monoclinic In2ScYN4 in P2/m, neutral N vacancy (next to 3 In, 2 Sc and 1 Y), supercell of 32 atoms by r²SCAN => mean outward shift of the defect site's first shell of neighbours 0.018 Å, largest shift of a host atom 0.149 Å
rhombohedral Co3Y2Ge in R-3m, neutral Y vacancy, supercell of 24 atoms by r²SCAN => mean outward shift of the defect site's first shell of neighbours -0.042 Å, largest shift of a host atom 0.756 Å
monoclinic Al2GaIn4N7 in Cm, neutral Ga-on-In antisite (site 3 of 4), supercell of 28 atoms by HSE06 => mean outward shift of the defect site's first shell of neighbours -0.149 Å, largest shift of a host atom 0.163 Å
Ba2Au3Zn4Sn in P-4m2, neutral Zn vacancy (site 3 of 3), 30-atom cell by r²SCAN => mean outward shift of the defect site's first shell of neighbours -0.080 Å, largest shift of a host atom 0.396 Å
tetragonal Al3Ga3N4P2 in P-4m2, neutral N-on-P antisite, supercell of 48 atoms by r²SCAN => mean outward shift of the defect site's first shell of neighbours -0.288 Å, largest shift of a host atom 0.347 Å
half-Heusler YPdBi in F-43m, neutral Y-on-Bi antisite, 24-atom cell by r²SCAN => mean outward shift of the defect site's first shell of neighbours -0.090 Å, largest shift of a host atom 0.090 Å
tetragonal Al4Ga3InCa2 in P-4m2, neutral Al-on-Ga antisite (4-fold site), supercell of 40 atoms by r²SCAN => mean outward shift of the defect site's first shell of neighbours 0.019 Å, largest shift of a host atom 0.031 Å
trigonal NbTaMgBa3O9 in P3m1, neutral Ba vacancy (site 2 of 3), supercell of 30 atoms by r²SCAN => mean outward shift of the defect site's first shell of neighbours 0.029 Å, largest shift of a host atom 0.094 Å
rhombohedral GaFe4Ge3 in R3, neutral Fe vacancy (next to 6 Fe, 2 Ga and 5 Ge), supercell of 32 atoms by PBEsol => mean outward shift of the defect site's first shell of neighbours -0.033 Å, largest shift of a host atom 0.146 Å
tetragonal ZnAgAu2 in P4/mmm, neutral Ag-on-Au antisite, supercell of 32 atoms by r²SCAN => mean outward shift of the defect site's first shell of neighbours -0.004 Å, largest shift of a host atom 0.056 Å
Ta6CN2 in P-3m1, neutral Ta vacancy (site 2 of 3), 36-atom cell by r²SCAN => mean outward shift of the defect site's first shell of neighbours 0.035 Å, largest shift of a host atom 0.073 Å
monoclinic GeNO2 in Pm, neutral O vacancy (site 3 of 4), supercell of 32 atoms by r²SCAN+D3(BJ) => mean outward shift of the defect site's first shell of neighbours -0.152 Å, largest shift of a host atom 0.204 Å
monoclinic U2CaSrO8 in P2/m, neutral O vacancy (site 2 of 4), supercell of 24 atoms by PBEsol => mean outward shift of the defect site's first shell of neighbours -0.119 Å, largest shift of a host atom 0.527 Å
SrPtZn in P4/nmm, neutral Pt vacancy, 24-atom cell by r²SCAN => mean outward shift of the defect site's first shell of neighbours 0.062 Å, largest shift of a host atom 0.139 Å
orthorhombic FeSc3C3 in Cmcm, neutral Fe vacancy, supercell of 28 atoms by PBEsol => mean outward shift of the defect site's first shell of neighbours 0.120 Å, largest shift of a host atom 0.174 Å
monoclinic HgCd5Se4Te2 in Cm, neutral Cd-on-Te antisite (next to 4 Cd), supercell of 36 atoms by HSE06 => mean outward shift of the defect site's first shell of neighbours 0.009 Å, largest shift of a host atom 0.777 Å
monoclinic ordered In0.25Al0.75P in Pm, neutral In-on-P antisite (site 1 of 4), supercell of 32 atoms by r²SCAN => mean outward shift of the defect site's first shell of neighbours 0.230 Å, largest shift of a host atom 0.300 Å
LiFeO3 in P1, neutral Li vacancy (site 2 of 2), 30-atom cell by r²SCAN (remark: not the ground state) => mean outward shift of the defect site's first shell of neighbours 0.029 Å, largest shift of a host atom 1.454 Å
hexagonal Bi2AuMg6 in P-62m, neutral Mg-on-Bi antisite, supercell of 27 atoms by r²SCAN => mean outward shift of the defect site's first shell of neighbours 0.011 Å, largest shift of a host atom 0.123 Å
Al3B3P4As2 in Cm, neutral Al vacancy (site 1 of 3), 48-atom cell by r²SCAN => mean outward shift of the defect site's first shell of neighbours -0.266 Å, largest shift of a host atom 0.639 Å
orthorhombic RhW3B3 in Cmcm, neutral B vacancy (next to 1 B), supercell of 42 atoms by r²SCAN => mean outward shift of the defect site's first shell of neighbours -0.042 Å, largest shift of a host atom 0.141 Å
MgLa2Y in P4mm, neutral Y-on-La antisite (next to 8 La and 4 Y), 32-atom cell by r²SCAN => mean outward shift of the defect site's first shell of neighbours 0.005 Å, largest shift of a host atom 0.036 Å
cubic CuPdZrMg in F-43m, neutral Mg-on-Pd antisite, supercell of 32 atoms by r²SCAN => mean outward shift of the defect site's first shell of neighbours 0.082 Å, largest shift of a host atom 0.104 Å
tetragonal MoTa3 in P4/nmm, neutral Mo vacancy, supercell of 32 atoms by r²SCAN => mean outward shift of the defect site's first shell of neighbours -0.011 Å, largest shift of a host atom 0.029 Å